formula; symmetry; case; functional; remark; result
MgCdHgTe₃ (magnesium cadmium mercury telluride); Imm2; -; r2SCAN; -; effective mass of electrons 0.10 mₑ
CaMgCd₂Cl₈ (calcium magnesium cadmium chloride); P2₁/m; superlattice with a 2 + 2 repeat; PBE+D3(BJ); -; "crystallographic density Dx 3.205 g/cc; nearest-neighbor distance averaged over all atoms 2.604 Å; unit-cell parameter a 6.642 Å; b-axis length 3.842 Å; c-axis length 23.36 Å; lattice angle β of the conventional cell 95.34 °"
caesium magnesium bromide (CsMgBr₃); P6₃/mmc; -; vdW-DF-cx; -; effective mass of electrons 0.29 mₑ
MgCdZn₂S₄ (magnesium cadmium zinc sulfide); P3m1; superlattice with a 2 + 2 repeat; LDA; -; direction-averaged hole mass mh (harmonic mean) 0.524 mₑ
intermetallic PtAg₄; R-3m; -; PBE; -; density of states N(E) averaged over approximately EF ± 0.4 eV 0.331 states/eV per atom
SnGeS2; Cmc21; -; PBEsol; -; average volume per atom 22.2 Å^3/atom
Sb₄S₂TeSeI₄; Pm; superlattice with a 1 + 1 repeat; PET-MAD-S 1.6+D3(BJ) (machine-learned potential); -; K0 20 GPa
WCrN₂ (tungsten chromium nitride); P6₃/mmc; -; PBE; -; average volume per atom 9.4 Å^3/atom
NaAgCl₂ (sodium silver chloride); P4/mmm; superlattice with a 1 + 1 repeat; HSE06@PBE; -; computed band gap 2.80 eV
Sn2GeSiO8; Pm; -; PBEsol; -; effective mass of electrons 0.24 mₑ
CoIrNi2Cu4; Pm; 1 + 1 superlattice; PBE; -; enthalpy of formation 0.05 eV/atom
KLaHfTiO₆; Pm; superlattice with a 1 + 1 repeat; HSE06; -; computed band gap 3.83 eV
Al₂GeI₂; -; 2D form; PBE+D3(BJ); -; density of states N(E) averaged over approximately EF ± 0.2 eV 0.212 states/eV per atom
dibismuth tritelluride (Bi₂Te₃); -; 2D form; LDA; -; VBM depth below vacuum 5.52 eV
BaSrPt₂P₂ (barium strontium platinum phosphide); P-3m1; -; PET-OMat-S (machine-learned potential); -; average volume per atom 23.5 Å^3/atom
vanadium(IV) sulfide (VS₂); -; 2D form; HSE06; -; maximum local spin moment 1.145 μB
PdBrCl; R3m; superlattice with a 1 + 1 repeat; rev-vdW-DF2; doubtful; density of states N(E) averaged over approximately EF ± 0.4 eV 1.422 states/eV per atom
NbMoSe₂S₂; Cm; superlattice with a 1 + 1 repeat; LDA; doubtful: it includes the strain energy of another functional's geometry; enthalpy of formation -0.98 eV/atom
MgZnSn2Se4; Pm; 2 + 2 superlattice; HSE06@PBE; -; computed band gap 0.91 eV
BaCaNCl; R3m; -; PBE; -; "direction-averaged optical dielectric constant 5.120; zero-frequency electronic refractive index (directional average) 2.263"
ordered W₀.₅Mo₀.₅Se₂; P-6m2; -; rev-vdW-DF2; -; average volume per atom 20.7 Å^3/atom
InGaAl₂P₄ (indium gallium aluminum phosphide); Pm; superlattice with a 1 + 1 repeat; HSEsol; -; computed band gap 1.99 eV
PbSb₂Te₄; -; 2D form, bilayer, 0° twist, Te over deeper-lying Te; GLLB-SC; -; computed band gap 0.72 eV
MgCdGe2As4; I-4; 1 + 1 superlattice; HSEsol; -; computed band gap 0.98 eV
BiSbTe₃; -; 2D form; r2SCAN+D4; doubtful; VBM depth below vacuum 5.21 eV
intermetallic Fe₆NiPt; P4/mmm; superlattice with a 2 + 2 repeat; WC; -; net magnetization 2.10 μ_B/atom
Si; -; sheet; LDA; -; work function φ 4.76 eV
orthorhombic palladium monogermanide; -; -; optB88-vdW; -; density of states N(E) averaged over approximately EF ± 0.4 eV 0.310 states/eV per atom
ordered Ti₀.₅Zr₀.₅N; C2/m; -; PBE; -; density of states N(E) averaged over approximately EF ± 0.4 eV 0.412 states/eV per atom
SnGeO4; P-421m; -; BLYP+D3(BJ); doubtful: it includes the strain energy of another functional's geometry; enthalpy of formation -1.64 eV/atom
NbMoTiVSi₄; Pmm2; superlattice with a 1 + 1 repeat; PBE; doubtful: it includes the strain energy of another functional's geometry; enthalpy of formation -0.32 eV/atom
WVS2Te2; P3m1; -; vdW-DF-C09; -; average volume per atom 20.7 Å^3/atom